Simulation summary

| Crystal | System | Functional | Remark | Result |
|---|---|---|---|---|
| HCOOH* → HCO* + OH* on the Rh(111) surface with 1.9 (Cp) nm⁻² preadsorbed | slab cell with a surface area of 1.57 nm² | r²SCAN+rVV10//rev-vdW-DF2 | the same calculation in rev-vdW-DF2 missed its lab check on clean surfaces' barriers; the slab's lower magnetic state isn't used | transition-state energy relative to the separately adsorbed products 0.53 eV |
| H loss from adsorbed Si2H6 to give SiH3SiH2* and H* on the Ni/Si termination of NiSi(111) after preadsorption of 6.9 Cl atoms nm⁻² | slab cell with a surface area of 1.16 nm² | r²SCAN+rVV10//rev-vdW-DF2 | the same calculation in rev-vdW-DF2 missed its lab check on clean surfaces' barriers; the layer rearranges into a higher form than its reference, and a lower one may exist; the surface itself rearranges; the top lies below the separated reactants or products | transition-state energy relative to the separately adsorbed products 0.39 eV |
| elementary step SiHCl3* → SiHCl2* + Cl* on δ-phase Ni2Si(100) in the b < a < c axis setting (Ni termination) with Si pre-adsorbed at 13.4 per nm² | slab cell with a surface area of 1.05 nm² | RPBE//rev-vdW-DF2 | the surface itself rearranges | transition-state energy relative to the separately adsorbed products 2.02 eV |
| reaction Ir(MeCp)(chd)* → Ir(chd)* + (MeCp)* on Ir(111) precovered with 5.6 CO per nm² | 1.61 nm² cell, chd: 1,3-cyclohexadiene | r²SCAN+rVV10//rev-vdW-DF2 | the same calculation in rev-vdW-DF2 missed its lab check on clean surfaces' barriers; DFT didn't follow the whole path | transition-state energy relative to the separately adsorbed products 3.85 eV |
| the reaction NH3* → NH2* + H* on Mo(110) precovered with 12.5 CO per nm² | 1.12 nm² cell | RPBE//rev-vdW-DF2 | - | transition-state energy relative to the separately adsorbed products 1.02 eV |
| the reaction SiH3Cl* → SiH2Cl* + H* on Si-terminated TaSi2(10-12) precovered with 7.9 Br per nm² | 1.53 nm² cell | RPBE//rev-vdW-DF2 | the surface itself rearranges; the layer rearranges into a higher form than its reference, and a lower one may exist; an adsorbed state may be short-lived; the layer has a lower arrangement that the search missed; may include a further rebuilding of the surface | transition-state energy relative to the separately adsorbed products 0.91 eV |
| CH3CH2OH* → CH3CHOH* + H* on Ru(0001) already carrying 5.9 × 10¹⁴ CH3/cm² | slab cell with a surface area of 1.02 nm² | RPBE//rev-vdW-DF2 | - | transition-state energy relative to the separately adsorbed products 0.83 eV; E_TS relative to the gas-phase reactant 1.47 eV |
| SiH2Cl2* → SiHCl2* + H* reaction on PF3-precovered (3.1 PF3/nm²) RuSi(110) of CsCl type with Ru/Si termination | slab cell with a surface area of 0.97 nm² | rev-vdW-DF2 | this method missed its lab check on clean surfaces' barriers | transition-state energy relative to the separately adsorbed products 0.45 eV; E_TS relative to the gas-phase reactant -1.02 eV; transition-state destabilisation relative to the clean surface, both energies referenced to the gas (positive = less stable) 0.38 eV |
| reaction Si2H6* → 2 SiH3* on Si-terminated PtSi(011) (axes b < a < c) precovered with 17.7 Pt per nm² | slab cell with a surface area of 1.58 nm² | r²SCAN+rVV10//rev-vdW-DF2 | the same calculation in rev-vdW-DF2 missed its lab check on clean surfaces' barriers; a bond is so stretched that an adsorbate may be little more than its pieces; only an estimate, as no saddle converged; a reactant or product has no intact minimum | transition-state energy relative to the separately adsorbed products 3.55 eV |
| the reaction Al(CH3)3* → Al(CH3)2* + CH3* on Al-terminated RuAl(100) precovered with 1.9 chd per nm² | 1.61 nm² cell, chd: 1,3-cyclohexadiene | rev-vdW-DF2 | this method missed its lab check on clean surfaces' barriers; the program warned about an electronic state | transition-state energy relative to the separately adsorbed products 0.68 eV |
| reaction CH3C(C)NCCHN* → CH3C(C)NC* + HCN* on the Al/Co termination of CoAl(110) precovered by I at 2.2 per nm² | slab cell with a surface area of 0.91 nm² | r²SCAN+rVV10//rev-vdW-DF2 | the same calculation in rev-vdW-DF2 missed its lab check on clean surfaces' barriers; the energy of spin polarization is rev-vdW-DF2's; the barrier may be too high, as the path starts above the reactants' lowest state; the program warned about an electronic state; the slab's lower magnetic state isn't used | transition-state energy relative to the separately adsorbed products 2.30 eV |
| SiH3CH3* dissociation to CH3* and SiH3* on the Si-terminated Mo3Si(110) surface at a precoverage of 5.9 I nm⁻² | slab cell with a surface area of 1.35 nm² | optB88-vdW//rev-vdW-DF2 | the same calculation in rev-vdW-DF2 missed its lab check on clean surfaces' barriers; an adsorbed state may be short-lived; the layer rearranges into a higher form than its reference, and a lower one may exist | transition-state energy relative to the separately adsorbed products 0.30 eV |
| dissociation of Si3H8* into SiH3SiH2* and SiH3* on the Si-terminated NiSi2(111) slab precovered by PF3 at 1.7 per nm² | slab cell with a surface area of 1.15 nm² | RPBE//rev-vdW-DF2 | an adsorbed state may be short-lived; only an estimate, as no saddle converged | transition-state energy relative to the separately adsorbed products 2.17 eV |
| NH3* dissociation to NH2* and H* on the Al/Ni-terminated NiAl(110) surface at a preadsorbed NH coverage of 6.4 nm⁻² | slab cell with a surface area of 0.94 nm² | rev-vdW-DF2 | this method missed its lab check on clean surfaces' barriers | transition-state energy relative to the separately adsorbed products 1.18 eV; E_TS relative to the gas-phase reactant 0.36 eV; transition-state destabilisation relative to the clean surface, both energies referenced to the gas (positive = less stable) 0.10 eV |
| SiH3Cl(ads) → SiH3(ads) + Cl(ads) on NbSi2(10-12) (Si termination, Br precoverage 6.5 nm⁻²) | slab cell with a surface area of 1.53 nm² | RPBE//rev-vdW-DF2 | the surface itself rearranges; only an estimate, as no saddle converged | transition-state energy relative to the separately adsorbed products 0.78 eV; E_TS relative to the gas-phase reactant 1.84 eV |
| reaction Si2H6* → 2 SiH3* on Si-terminated tetragonal MoSi2(112) precovered with 1.8 C6H6 per nm² | slab cell with a surface area of 1.65 nm² | r²SCAN+rVV10//rev-vdW-DF2 | the same calculation in rev-vdW-DF2 missed its lab check on clean surfaces' barriers; an adsorbed state may be short-lived | transition-state energy relative to the separately adsorbed products 1.92 eV |